Calculated properties

At the r2SCAN meta-GGA level, Ti2InN MAX phase shows an average DOS within approximately ±0.2 eV of the Fermi level of 0.535 states/eV per atom.

At the HSE06+D3(BJ) level, GeSnS3Te [P3m1] (-1% biaxial strain in the (0001) plane) shows an average DOS within approximately ±0.2 eV of the Fermi level of 0.214 states/eV per atom, a ΔE vs. the undeformed cell of 1.716 meV/atom and a ⟨σ∥⟩ (tension positive) of -1.293 GPa.

According to rev-vdW-DF2, Pd5SnP [P4/mmm] has an average DOS within approximately ±0.2 eV of the Fermi level of 0.441 states/eV per atom.

At the r²SCAN+D3(BJ) level, the titanium tin telluride TiSn2Te6 [P-31m] (remark: doubtful) shows an average DOS within approximately ±0.2 eV of the Fermi level of 0.775 states/eV per atom.

At the r²SCAN+D3(BJ) level, Ti3S2Se4 [P3m1] (+1% biaxial strain in the (0001) plane) shows an average DOS within approximately ±0.2 eV of the Fermi level of 0.187 states/eV per atom, a ΔE vs. the undeformed cell of 1.782 meV/atom and a ⟨σ∥⟩ (tension positive) of 1.433 GPa.

According to r2SCAN meta-GGA, La2AgAuIn2Ga4 [C2] (+1.6% biaxial strain in the (001) plane, other dimensions held) has an average DOS within approximately ±0.2 eV of the Fermi level of 0.292 states/eV per atom, a ΔE vs. the undeformed cell of 6.551 meV/atom and a ⟨σ∥⟩ (tension positive) of 2.754 GPa.

At the WC level, the Co-Ni compound Co4Ni [Immm] shows an average DOS within approximately ±0.2 eV of the Fermi level of 1.143 states/eV per atom, a spin polarization around the Fermi energy of -73.05 % and a maximum local spin moment of 1.708 μB.

At the MS2 level, TaMo2 [P4/mmm] shows an average DOS within approximately ±0.2 eV of the Fermi level of 0.465 states/eV per atom.